Computed values

Formula & Symmetry & System & Functional & Remark & Result \\
\hline
SrAgO$_{2}$ & No. 12 & - & r²SCAN & - & directionally averaged hole effective mass (harmonic mean) 0.791 m0; Hill-averaged shear modulus G$_{H}$ 34.90 GPa; Hill-averaged Young's modulus 92.99 GPa; ν (Hill average) 0.332; aggregate compressional wave velocity V$_{P}$ 4.770 km s⁻¹; transverse elastic wave velocity in the polycrystal 2.392 km s⁻¹ \\
CdMgZnO3 & Cmc21 & - & SCAN+rVV10 & - & directionally averaged hole effective mass (harmonic mean) 0.809 m0 \\
NaZn$_{2}$GaO$_{4}$ & No. 121 & - & r²SCAN & - & directionally averaged hole effective mass (harmonic mean) 0.799 m0 \\
TiSnPtS$_{6}$ & No. 8 & - & r2SCAN+rVV10 & doubtful & directionally averaged hole effective mass (harmonic mean) 0.544 m0 \\
In3GaAl8As12 & Cm & - & SCAN & - & directionally averaged hole effective mass (harmonic mean) 0.227 m0 \\
Sn$_{2}$ZnO$_{3}$ & No. 31 & 2D slab, 1 layer thick & rVV10 & doubtful & directionally averaged hole effective mass (harmonic mean) 2.069 m0 \\
TlInB$_{2}$O$_{6}$ & No. 148 & - & LDA & - & directionally averaged hole effective mass (harmonic mean) 1.447 m0 \\
Cs$_{2}$CaH$_{4}$ & No. 139 & - & AK13 & - & directionally averaged hole effective mass (harmonic mean) 2.388 m0 \\
BaSrSn$_{4}$O$_{6}$ & No. 38 & - & SCAN & - & directionally averaged hole effective mass (harmonic mean) 0.302 m0 \\
Rb$_{2}$PdCl$_{3}$I & No. 38 & - & r2SCAN-L & doubtful & directionally averaged hole effective mass (harmonic mean) 2.439 m0 \\
Ag$_{4}$Ge$_{2}$S$_{4}$TeSe & No. 8 & - & r²SCAN & doubtful & directionally averaged hole effective mass (harmonic mean) 0.269 m0 \\
BeMg$_{3}$S$_{4}$ & No. 121 & - & PBEsol & - & directionally averaged hole effective mass (harmonic mean) 0.627 m0 \\
Pd$_{2}$GeO$_{6}$ & No. 12 & - & r2SCAN+D3(BJ)-ATM & - & directionally averaged hole effective mass (harmonic mean) 2.509 m0 \\
ZnPb$_{2}$Sn$_{2}$Te$_{5}$ & No. 8 & - & PBEsol & doubtful: a reported test of magnetic order or of stability may not show what is said of it & directionally averaged hole effective mass (harmonic mean) 0.231 m0 \\
BiSbSi$_{2}$O$_{7}$ & No. 5 & - & PBEsol & - & directionally averaged hole effective mass (harmonic mean) 1.014 m0; frequency of the highest optical mode at Γ in the computed cell 1041 cm⁻¹ \\
KIBr & No. 12 & - & PBEsol & doubtful & directionally averaged hole effective mass (harmonic mean) 1.852 m0 \\